First-principles data

Crystal & Space group & System & Theory & Result \\
\hline
AlSiP3 & Pnma & temperature: 600, bands: hse06, carriers: electrons, doping: 19 & AMSET without the carriers' screening of phonons (r2SCAN's bands fitted to HSE06's, with spin-orbit coupling) & n-type carrier mobility at 600 K computed with AMSET 123 cm² V⁻¹ s⁻¹; electron drift mobility along the second-best axis at T = 600 K from AMSET 101 cm² V⁻¹ s⁻¹; relative contribution of polar optical phonons to electron scattering in the pure crystal at 600 K 99 %; polar optical phonon scattering rate of electrons in the pure crystal at 600 K 43.6 per ps; electron mobility at n = 10¹⁹ cm⁻³ and 600 K (AMSET) 97 cm² V⁻¹ s⁻¹; n-type electrical conductivity from AMSET at a carrier density of 10¹⁹ cm⁻³ and T = 600 K 156 S/cm \\
CdHgAs$_2$P$_2$ & P4$_1$, no. 76 & temperature: 600, bands: hse06, carriers: electrons, doping: 19 & AMSET without the carriers' screening of phonons (r2SCAN's bands fitted to HSE06's, with spin-orbit coupling) & n-type carrier mobility at 600 K computed with AMSET 198 cm² V⁻¹ s⁻¹; electron drift mobility along the second-best axis at T = 600 K from AMSET 184 cm² V⁻¹ s⁻¹; relative contribution of polar optical phonons to electron scattering in the pure crystal at 600 K 95 %; polar optical phonon scattering rate of electrons in the pure crystal at 600 K 46.7 per ps; electron mobility at n = 10¹⁹ cm⁻³ and 600 K (AMSET) 145 cm² V⁻¹ s⁻¹; n-type electrical conductivity from AMSET at a carrier density of 10¹⁹ cm⁻³ and T = 600 K 232 S/cm \\
SnPbS$_2$ & Pmc2$_1$, no. 26 & temperature: 600, bands: hse06, carriers: electrons, doping: 19 & AMSET without the carriers' screening of phonons (r2SCAN's bands fitted to HSE06's, with spin-orbit coupling) & n-type carrier mobility at 600 K computed with AMSET 61 cm² V⁻¹ s⁻¹; electron drift mobility along the second-best axis at T = 600 K from AMSET 67 cm² V⁻¹ s⁻¹; relative contribution of polar optical phonons to electron scattering in the pure crystal at 600 K 98 %; polar optical phonon scattering rate of electrons in the pure crystal at 600 K 112.7 per ps; electron mobility at n = 10¹⁹ cm⁻³ and 600 K (AMSET) 52 cm² V⁻¹ s⁻¹; n-type electrical conductivity from AMSET at a carrier density of 10¹⁹ cm⁻³ and T = 600 K 83 S/cm \\
CdHgMg$_2$Se$_4$ & I$\bar{4}$2m, no. 121 & - & AMSET without the carriers' screening of phonons (r2SCAN's bands fitted to HSE06's, with spin-orbit coupling) & n-type carrier mobility at 600 K computed with AMSET 70 cm² V⁻¹ s⁻¹; AMSET-calculated power factor (PF) at 600 K, maximised over electron concentration 2.9 μW/(cm K²); Seebeck coefficient calculated with AMSET at 600 K and an electron concentration of 10¹⁹ cm⁻³ -171 uV/K; maximum n-type thermoelectric figure of merit at 600 K for an assumed κ$_L$ 0.15; electron drift mobility along the second-best axis at T = 600 K from AMSET 72 cm² V⁻¹ s⁻¹; polar optical phonon scattering rate of electrons in the pure crystal at 600 K 140.1 per ps \\
CuAu2TaTe4 & P-42m & temperature: 600, bands: hse06, carriers: electrons, doping: 19 & AMSET without the carriers' screening of phonons (r2SCAN's bands fitted to HSE06's, with spin-orbit coupling) & n-type carrier mobility at 600 K computed with AMSET 22 cm² V⁻¹ s⁻¹; electron drift mobility along the second-best axis at T = 600 K from AMSET 20 cm² V⁻¹ s⁻¹; relative contribution of polar optical phonons to electron scattering in the pure crystal at 600 K 87 %; polar optical phonon scattering rate of electrons in the pure crystal at 600 K 51.0 per ps; electron mobility at n = 10¹⁹ cm⁻³ and 600 K (AMSET) 15 cm² V⁻¹ s⁻¹; n-type electrical conductivity from AMSET at a carrier density of 10¹⁹ cm⁻³ and T = 600 K 25 S/cm \\
SnGeSe$_2$ & P2$_1$/c, no. 14 & temperature: 600, bands: hse06, carriers: electrons, doping: 19 & AMSET without the carriers' screening of phonons (r2SCAN's bands fitted to HSE06's, with spin-orbit coupling) & n-type carrier mobility at 600 K computed with AMSET 65 cm² V⁻¹ s⁻¹; electron drift mobility along the second-best axis at T = 600 K from AMSET 67 cm² V⁻¹ s⁻¹; relative contribution of polar optical phonons to electron scattering in the pure crystal at 600 K 91 %; polar optical phonon scattering rate of electrons in the pure crystal at 600 K 82.4 per ps; electron mobility at n = 10¹⁹ cm⁻³ and 600 K (AMSET) 60 cm² V⁻¹ s⁻¹; n-type electrical conductivity from AMSET at a carrier density of 10¹⁹ cm⁻³ and T = 600 K 96 S/cm \\
Ba$_2$GeAs$_2$P$_2$ & I2$_1$2$_1$2$_1$, no. 24 & temperature: 600, bands: hse06, carriers: electrons, doping: 19 & AMSET without the carriers' screening of phonons (r2SCAN's bands fitted to HSE06's, with spin-orbit coupling) & n-type carrier mobility at 600 K computed with AMSET 6 cm² V⁻¹ s⁻¹; electron drift mobility along the second-best axis at T = 600 K from AMSET 5 cm² V⁻¹ s⁻¹; relative contribution of polar optical phonons to electron scattering in the pure crystal at 600 K 96 %; polar optical phonon scattering rate of electrons in the pure crystal at 600 K 250.5 per ps; electron mobility at n = 10¹⁹ cm⁻³ and 600 K (AMSET) 6 cm² V⁻¹ s⁻¹; n-type electrical conductivity from AMSET at a carrier density of 10¹⁹ cm⁻³ and T = 600 K 9 S/cm \\
MoTe2 & R-3m & temperature: 600, carriers: electrons, doping: 19 & AMSET, without screening, in r2SCAN with spin-orbit coupling & n-type carrier mobility at 600 K computed with AMSET 106 cm² V⁻¹ s⁻¹; Seebeck coefficient calculated with AMSET at 600 K and an electron concentration of 10¹⁹ cm⁻³ -504 uV/K; AMSET-calculated power factor (PF) at 600 K, maximised over electron concentration 76.2 μW/(cm K²) \\
CdHg$_2$MgSe$_4$ & I$\bar{4}$2m, no. 121 & - & AMSET without the carriers' screening of phonons (r2SCAN's bands fitted to HSE06's, with spin-orbit coupling) & n-type carrier mobility at 600 K computed with AMSET 124 cm² V⁻¹ s⁻¹; AMSET-calculated power factor (PF) at 600 K, maximised over electron concentration 2.8 μW/(cm K²); Seebeck coefficient calculated with AMSET at 600 K and an electron concentration of 10¹⁹ cm⁻³ -130 uV/K; maximum n-type thermoelectric figure of merit at 600 K for an assumed κ$_L$ 0.14; electron drift mobility along the second-best axis at T = 600 K from AMSET 126 cm² V⁻¹ s⁻¹; polar optical phonon scattering rate of electrons in the pure crystal at 600 K 117.2 per ps \\
Bi$_2$SrLi$_6$Te & R3m, no. 160 & temperature: 600, bands: hse06, carriers: electrons, doping: 19 & AMSET without the carriers' screening of phonons (r2SCAN's bands fitted to HSE06's, with spin-orbit coupling) & n-type carrier mobility at 600 K computed with AMSET 14 cm² V⁻¹ s⁻¹; electron drift mobility along the second-best axis at T = 600 K from AMSET 20 cm² V⁻¹ s⁻¹; relative contribution of polar optical phonons to electron scattering in the pure crystal at 600 K 93 %; polar optical phonon scattering rate of electrons in the pure crystal at 600 K 202.8 per ps; electron mobility at n = 10¹⁹ cm⁻³ and 600 K (AMSET) 13 cm² V⁻¹ s⁻¹; n-type electrical conductivity from AMSET at a carrier density of 10¹⁹ cm⁻³ and T = 600 K 22 S/cm \\
Zn$_2$MgAs$_2$ & P$\bar{3}$m1, no. 164 & temperature: 600, bands: hse06, carriers: electrons, doping: 19 & AMSET without the carriers' screening of phonons (r2SCAN's bands fitted to HSE06's, with spin-orbit coupling) & n-type carrier mobility at 600 K computed with AMSET 115 cm² V⁻¹ s⁻¹; electron drift mobility along the second-best axis at T = 600 K from AMSET 112 cm² V⁻¹ s⁻¹; relative contribution of polar optical phonons to electron scattering in the pure crystal at 600 K 95 %; polar optical phonon scattering rate of electrons in the pure crystal at 600 K 74.8 per ps; electron mobility at n = 10¹⁹ cm⁻³ and 600 K (AMSET) 105 cm² V⁻¹ s⁻¹; n-type electrical conductivity from AMSET at a carrier density of 10¹⁹ cm⁻³ and T = 600 K 168 S/cm \\
SnKSb & P6$_3$mc, no. 186 & temperature: 600, bands: hse06, carriers: electrons, doping: 19 & AMSET without the carriers' screening of phonons (r2SCAN's bands fitted to HSE06's, with spin-orbit coupling) & n-type carrier mobility at 600 K computed with AMSET 95 cm² V⁻¹ s⁻¹; electron drift mobility along the second-best axis at T = 600 K from AMSET 111 cm² V⁻¹ s⁻¹; relative contribution of polar optical phonons to electron scattering in the pure crystal at 600 K 88 %; polar optical phonon scattering rate of electrons in the pure crystal at 600 K 65.8 per ps; electron mobility at n = 10¹⁹ cm⁻³ and 600 K (AMSET) 82 cm² V⁻¹ s⁻¹; n-type electrical conductivity from AMSET at a carrier density of 10¹⁹ cm⁻³ and T = 600 K 131 S/cm \\